First-principles data

We ran DFT (PBEsol) on anatase TiO2:Zn,Ta (2 Zn and 4 Ta at Ti sites, 12-formula-unit cell) (most stable of the configurations tested, unstressed P-1 structure, axes as in ideal anatase with a ≤ b, single-domain constant-strain values at 0 K) (remark: the same calculation in r2SCAN+rVV10 missed its lab check) and found that its large-signal εr (E ∥ b, ±1 MV/cm) is 44.4, its field-induced polarization along b at 1 MV/cm is 3.84 μC cm⁻² and its volumetric capacitive energy density at 1 MV cm⁻¹ along b is 1.91 J/cm³. When the reaction O-H* + HfCl4 → O-HfCl3* + HCl at a full inhibitor layer of (dimethylamino)trimethylsilane (bound by SiMe3(NMe2) + H* → SiC3H9* + C2H7N; 2.7 per nm²) on a-WO3 surface (4.1 OH nm⁻²) representing the native oxide of tungsten (A = 1.46 nm², P = 10 Pa) is calculated with transition-state theory on r2SCAN+rVV10 (remark: not checked against measurements; from a constrained structure, not a true saddle; one patch of a glass that a learned potential made; the true top may be higher; with estimated vibrations), the log10 of the site-normalised net rate (s⁻¹) at 150 °C, parallel reactions not considered is -15.2, the log10 of the site-normalised net rate (s⁻¹) at 250 °C, parallel reactions not considered is -12.4 and the log10 of the site-normalised net rate (s⁻¹) at 350 °C, parallel reactions not considered is -10.6. We ran HSE06 on r2SCAN geometries on a Zn atom (bonded to 4 O; to 5 O without the defect; 2.37 Å from the defect) at an O vacancy (charge 0; the missing O was bonded to 1 In, 1 Ga and 1 Zn; nearest metals Ga at 1.4 Å, In at 1.8 Å, Zn at 2.4 Å, Zn at 3.2 Å and Zn at 3.3 Å) in amorphous oxide with a metal composition of In:Ga:Zn = 1:1:2 (remark: such values missed their lab check; a learned potential made the glass) and found that its electric quadrupole interaction constant C_Q(⁶⁷Zn) is 31.0 MHz. When sodium substituting for hafnium in monoclinic HfO2 (P2_1/c, No. 14) (in the q = -3 charge state) is calculated with r2SCAN meta-GGA (remark: such values missed their lab check, which had only other elements; the frozen core may make Hf's shifts 10 to 20% too large), the initial-state Hf 4f core-level binding energy shift relative to the pristine crystal for an atom 3.2 Å from the defect center is -0.90 eV, the initial-state Hf 4f core-level binding energy shift relative to the pristine crystal for an atom 3.3 Å from the defect center is -0.65 eV, the average initial-state Hf 4f core-level shift (CLS, binding-energy scale) from pristine bulk for 2 atoms in the shell 3.4 Å from the defect center, lower in value of the shell's 2 environments is -0.80 eV, the mean Hf 4f BE shift vs. defect-free bulk in the initial-state approximation (2 atoms 3.4 Å from the defect centre, higher-valued of 2 groups at this distance) is -0.66 eV and the initial-state Hf 4f core-level binding energy shift relative to the pristine crystal for an atom 3.5 Å from the defect center is -0.66 eV. We ran rev-vdW-DF2 on Ni(PF3)3 adsorbed on Al/Ni-terminated NiAl(110) precovered with 4.9 Al(CH3) per nm² (1.64 nm² cell) and found that its net atoms-in-molecules (AIM) charge of the adsorbate is -0.72 e, its work-function difference between the surface with and without the adsorbate is 0.37 eV and its ω_max of the adsorbate (harmonic) is 825 cm⁻¹. We ran ωB97M-V//ωB97X-D3(BJ) on gaseous NbF5(NH3) (name: amminepentafluoroniobium) and found that its Nb 4d character of the excess-electron orbital in the relaxed anion is 70 %, its F 2p character of the excess-electron orbital in the relaxed anion is 20 %, its fraction of the relaxed anion's excess-electron orbital outside the occupied free-atom shells is 10 % and its root-mean-square orbital radius r_rms of the excess electron (relaxed anion) is 1.3 angstrom. We ran PBE0-D3(BJ) on gaseous ReCl5 and found that its ΔE(BS singlet − triplet) is 28.9 kJ/mol. We ran RPBE//rev-vdW-DF2 on the surface dissociation step SiFI* + * → SiI* + F* on Ni/Si-terminated NiSi(111) (remark: not checked against measurements; the surface itself rearranges; an adsorbate has partly split) and found that its ΔEr (each adsorbed species calculated separately) is -0.89 eV. We ran PBEsol + a Boltzmann size-effect model on β-MgPd3 (Pm-3m) (averaged over orientations, single crystal with fully diffuse surfaces) (remark: not checked against measurements; its bulk resistivity comes from a calculation that missed its lab check) and found that its resistivity at 295 K for a film thickness of 5 nm is 17.8 uOhm cm, its resistivity at 295 K for a film thickness of 10 nm is 13.7 uOhm cm, its resistivity at 295 K for a film thickness of 20 nm is 11.4 uOhm cm and its resistivity at 295 K for a film thickness of 50 nm is 9.90 uOhm cm. When a top Al atom (originally bonded to 5 F) carrying 1 Cl (the surface has 1 F fewer) on amorphous AlF3 (lateral cell area of 1.39 nm²) is calculated with r2SCAN+rVV10 (remark: one site of one small amorphous model), the net Bader charge on the Al atom is 2.61 e, the outward movement of the Al atom is 0.02 angstrom, the shortest Al–surface bond length is 1.80 angstrom and the number of remaining Al–surface bonds is 4. When the aqueous cleavage of the Si-H bond of Si(SiH3)(CH3)(OH)-H (a cluster model of silicon with carbon) by F⁻ (3 additional explicit water molecules, 1 M etchant, associative mechanism) is calculated with B3LYP-D4/C-PCM (remark: this method missed its lab check), the ΔG(lower → upper point) at T = 25 °C using the barrier-determining pair from ωB97M-V is 102.1 kJ/mol. When the reaction RuO4 → RuO3* + O* at a full inhibitor layer of (dimethylamino)dimethyl(octyl)silane (bound by SiMe2(nOct)(NMe2) → SiC12H28N* + ½ H2; 1.3 per nm²), less one molecule per cell, on clean Cu(111) surface (lateral cell area: 1.48 nm²) is calculated with r2SCAN+rVV10, the d(Ru–O) of the reacting pair at the TS is 2.64 angstrom, the d(Ru–Cu) of the reacting pair at the TS is 2.58 angstrom and the d(O–Cu) of the reacting pair at the TS is 1.88 angstrom. We ran HISS on threefold-coordinated Ge atom bonded to two Ge and one O, close to the GeO2/Ge(001) interface (0.9 Å into the Ge from interface 1, total charge 0, reaction: Ge-H + H2O → Ge-OH + H2) (remark: one path at one site in one model; an end point may not be fully relaxed; the path dips below its start; not checked against measurements) and found that its energy of the initial state with respect to a lone neutral passivated site and a free H2O molecule is 0.39 eV. When H ingress at the Si-terminated (011) face of PtSi (axes b < a < c, 1.3 H atoms/nm², from its most stable site up to 2.37 Å deep to that 2.37 to 4.73 Å deep, no tunneling) is calculated with BEEF-vdW + harmonic transition-state theory on rescaled rev-vdW-DF2 geometries and vibrations (remark: not checked against measurements; a host atom moved far off its site; a lower route may have been missed), the log₁₀[k(200 °C)/s⁻¹] is 4.7, the log₁₀[k(300 °C)/s⁻¹] is 6.2 and the log₁₀[k(400 °C)/s⁻¹] is 7.2. We ran RPBE on r2SCAN+rVV10 geometries on single Re atom on S-deficient freestanding monolayer 1H-WS2, one S atom removed from the top surface (remark: the same calculation in r2SCAN+rVV10 missed its lab check) and found that its most favourable site energy, adatom on the perfect sheet taken as zero is -3.08 eV and its saddle-point energy for permeation through the sheet, relative to an adatom on the pristine sheet is 0.95 eV. When the adsorbate reaction HI* + O* ⟶ OH* + I* on the (110) surface of molybdenum is calculated with r2SCAN+rVV10//rev-vdW-DF2 (remark: not checked against measurements), the ΔEr (each adsorbed species calculated separately) is -1.49 eV.